Simulation summary

At the RPBE on rescaled PBEsol geometries level, the [010]-oriented step edge on the (100) face of Cu (No. 225) (obtained from the unreconstructed stepped (401) surface with single-layer steps and 7.1 Å terraces) (remark: such dipoles came out smaller than the few measured ones) shows a step-induced dipole moment μ per edge repeat (μ > 0 lowers the work function) of 0.092 D.
At the HISS level, V_O near the a-HfO2/a-In2O3 interface (0.6 Å into the amorphous In2O3 from interface 1, total charge +2, reaction: H in the O vacancy + H on a nearby anion → the vacancy + H2) (remark: one path at one site in one model; not checked against measurements) shows a reverse barrier of 0.31 eV.
At the LAK ΔSCF on r²SCAN geometries level, an In atom (with a share of the trapped electrons; neighbours O at 2.05, 2.19 and 2.21 Å; nearest metal Zn at 2.64 Å; 4.04 Å from the defect) at interstitial H (charge -1; as a hydroxyl; nearest metals Zn at 2.4 Å, Zn at 2.6 Å, Zn at 2.7 Å, Zn at 2.7 Å and Zn at 2.9 Å) in amorphous In-Zn oxide (In:Zn = 1:1) (remark: not checked against measurements; a learned potential made the glass; it may ionize in a larger cell; metals trap two of the electrons, and in HSE06 such forms are almost never as stable as charge +1; includes a lasting rearrangement of the glass; without the cell's charged background, about 0.2 eV higher per unit of positive charge) shows an In 3d core-level binding energy shift relative to the In average in the defect-free film of -0.47 eV.
At the PBE0-D3(BJ)/SMD//B3LYP-D4 with no outer waters level, the reaction [MoOF4(H2O)]⁻ + HF ⇌ [MoF5(OH)]⁻ + H2O in aqueous solution (remark: not checked against measurements, and ωB97M-V/SMD's mean absolute error on binding constants is 8.1 log units) shows a log K_eq at 25 °C of -8.7.
According to LAK on r²SCAN geometries, an O atom (bonded to 1 In, 2 Ga and 1 Zn at 1.84 to 2.44 Å) in a-InGaZnO (In:Ga:Zn = 2:1:1) (quenched sample no. 2, free of defects) (remark: such values missed their lab check; a learned potential made the glass) has a ¹⁷O quadrupole coupling constant (C_Q) of -3.29 MHz.
According to r²SCAN-D4//ωB97X-D3(BJ), the gas-phase dissociative electron attachment e⁻ + Ta(NMe2)5 → Ta(NMe2)4 + NMe2⁻ (remark: not checked against measurements) has a thermochemical threshold E_th(0 K) of 2.40 eV.
According to LC-ωPBE-D3(BJ)/SMD//B3LYP-D4, the Zr-N bond-breaking reaction in wet etching of an oxidized zirconium nitride surface (modeled as the cluster Zr(OH)3-NHZr(OH)3) by aqueous H3PO4 (with 3 extra explicit water molecules and 1 M etchant, route where the new group first attaches to the metal) (remark: this method missed its lab check; no saddle was found, so a constrained structure stands in for it; includes the metal's uptake of water; the metal may hold too few waters; forms with a further bridge, which can be much lower, were left out) has a Gibbs free energy of TS2 (Zr–N bond cleavage) relative to the separated reactants at 25 °C of -133.3 kJ/mol.
According to RPBE on rescaled r²SCAN geometries, a freestanding [110]-oriented nanowire, 1.48 nm in diameter, of intermetallic CuAl2 (No. 140) (102 atoms/cell, cell formula Al68Cu34, 300 K, I ∥ wire axis) (remark: not checked against measurements; the k-mesh may miscount a channel) has a conductance in the ballistic limit of 11.1 G₀, a ballistic conductance per unit cross-sectional area of 0.480 ×10¹⁵ S/m², a ballistic conductance per area normalized to the bulk value of 0.544 and a (σ/τ)/(σ/τ)_bulk at equal constant τ of 0.186.
At the ωB97M-V//ωB97X-D3(BJ) level, gaseous AsH2(SiH3) (name: (silyl)arsine) (remark: not checked against measurements) shows a VIE of 9.70 eV and an adiabatic ionization energy (AIE) of 8.87 eV.
At the r²SCAN+rVV10 level, the reaction Si-O + HF → Si-F + H-O of one molecule with one Si-O bond in phosphorus-doped oxide (PSG) with 1 P per 8 Si (Si32P4O74 cell) (at one 1.63 Å bond picked for a low product, with the attacked Si bonded to 4 O, and the leaving O to 2 Si at an angle of 156° to the bond, in the product) (remark: the glass is a bond-switching model) shows an atoms-in-molecules (AIM) charge on the Si undergoing attack of 3.27 e, a Bader charge q(O) of the leaving atom of -1.47 e, a Bader effective charge of the F atom originating from the molecule of -0.86 e and a Bader effective charge of the H atom that undergoes transfer of 0.66 e.
At the r2SCAN level, a Ga atom (bonded to 4 O; 3.42 Å from the defect) at interstitial H (charge -1; as a hydroxyl; nearest metals Zn at 2.3 Å, Zn at 2.4 Å, Ga at 2.4 Å, Zn at 2.7 Å and Zn at 2.9 Å) in amorphous In-Ga-Zn oxide (In:Ga:Zn = 1:3:6) (remark: such values missed their lab check; a learned potential made the glass; metals trap two of the electrons, and in HSE06 such forms are almost never as stable as charge +1) shows a C_Q (e²qQ/h) of ⁷¹Ga of -18.9 MHz and a η_Q of 0.61.
At the LC-ωPBE-D3(BJ)/SMD//B3LYP-D4 level, the breaking of the Si-O bond in a cluster model of SiO2, SiF3-OSiF3, by HF with H3O⁺ participation in the aqueous phase (associative mechanism, 3 additional explicit waters, preformed etchant complex at 1 mol/L) (remark: this method missed its lab check; rough, as its top isn't a saddle) shows a Gibbs energy of activation at 25 °C taken as the largest increase from the reactants or any preceding minimum of 38.6 kJ/mol and a per-bond log10 TST rate (rate in s⁻¹) for 1 M preassociated etchant at T = 25 °C of 6.0.
According to RPBE//rev-vdW-DF2, the reaction SiClOCH(CH3)2* → SiOCH(CH3)2* + Cl* on Si-terminated C49-TiSi2(021) (axes a < c < b) (remark: not checked against measurements) has an energy of reaction with all species adsorbed separately of -0.51 eV.
According to B2GP-PLYP-D3(BJ)//ωB97X-D3(BJ), the gas-phase dissociative ionization e⁻ + Te(tBu)2 → Te(tBu) + tBu⁺ + 2 e⁻ (remark: not checked against measurements) has a thermochemical threshold E_th(0 K) of 8.64 eV.
At the r²SCAN+rVV10 level, HfCl4 adsorbed on α-cristobalite SiO2(101) slab terminated by single silanols at a coverage of 4.9 nm⁻² (lateral cell area: 1.63 nm²) shows a shortest hafnium–oxygen distance, from the molecule to the surface of 2.27 angstrom, a shortest chlorine–hydrogen distance, from the molecule to the surface of 2.17 angstrom, a largest relative Hf–Cl bond length change (elongation) in the adsorbed molecule of 5 % and a net charge of the adsorbed molecule by Bader charge analysis of -0.02 e.
At the ωB97X-D3(BJ) level, gaseous MoCl(PMe3) (name: chloro(trimethylphosphine)molybdenum) shows a zero-point energy of 3.161 eV.
According to ωB97M-V//ωB97X-D3(BJ), the gas-phase dissociation PhCOOH⁻ → C7H5O2 (SMILES [O]C(=O)c1ccccc1) + H⁻ (parent molecule: benzoic acid) (remark: not checked against measurements) has a dissociation energy at 0 K of 4.07 eV.
At the r2SCAN level, an O atom (neighbours In at 2.13 Å (which has 4 O), In at 2.21 Å (4 O), In at 2.28 Å (5 O), In at 2.29 Å (6 O); 3.08 Å from the defect) at an O vacancy (charge +1; the missing O was bonded to 4 In; nearest metals In at 2.2 Å, In at 2.3 Å, In at 2.5 Å, In at 2.5 Å and Ga at 3.5 Å) in amorphous InGaZnO4 of low density (5.53 g/cm³) (remark: a learned potential made the glass; this form is never the stable one in HSE06) shows a s-orbital spin population in the atom's PAW sphere of 0.011 electrons and an α minus β p-electron population in the atom's PAW sphere of 0.088 electrons.
According to r2SCAN, the titanium rhenium boride Ti2ReB2 (No. 127) (r2SCAN-relaxed structure) has a specific Sharvin conductance, (001) plane of 0.599 ×10¹⁵ S/m², a specific Sharvin conductance, (100) plane of 0.326 ×10¹⁵ S/m², a specific Sharvin conductance, (110) plane of 0.308 ×10¹⁵ S/m², a specific Sharvin conductance, (101) plane of 0.538 ×10¹⁵ S/m² and a specific Sharvin conductance, (111) plane of 0.494 ×10¹⁵ S/m².
According to PBE0-D3(BJ)//ωB97X-D3(BJ), the gas-phase dissociation InMe(OSiH3) → InMe + SiH3O (remark: not checked against measurements) has a BDE at 0 K of 2.69 eV.
According to r²SCAN-D4//ωB97X-D3(BJ), dissociative electron attachment to gas-phase MoS yielding S⁻ and Mo (remark: not checked against measurements) has a thermochemical threshold E_th(0 K) of 1.70 eV.
At the PBE0-D3(BJ)//ωB97X-D3(BJ) level, the gas-phase dissociative electron attachment e⁻ + n-C4H10 → nPr⁻ + CH3 (parent molecule: butane) (remark: not checked against measurements) shows a thermochemical threshold E_th(0 K) of 3.85 eV.
At the LDA level, P21/c monoclinic HfO2 with 6.25% Al and 3.12% Ti cation-site substitution and 1.56% compensating O-site vacancies (zero pressure, one Hf29Al2TiO63 SQS) shows an orientationally averaged static dielectric constant, clamped cell of 17.8, a lowest eigenvalue of the clamped static dielectric tensor of 14.6, an intermediate principal clamped static permittivity ε^S of 18.4 and a largest eigenvalue of the static dielectric tensor at fixed strain of 20.3.
At the HSE06 on r²SCAN geometries level, a Zn atom (neighbours O at 1.95, 1.96, 1.97 and 2.07 Å; nearest metal Zn at 2.93 Å; 2.36 Å from the defect) at an O vacancy (charge +2; the missing O was bonded to 2 In and 2 Zn; nearest metals In at 2.2 Å, Zn at 2.3 Å, Zn at 2.4 Å, In at 2.5 Å and In at 3.4 Å) in a-InGaZnO (In:Ga:Zn = 4:2:3) (remark: such values missed their lab check; a learned potential made the glass) shows an electric quadrupole interaction constant C_Q(⁶⁷Zn) of 37.5 MHz and a η_Q of 0.10.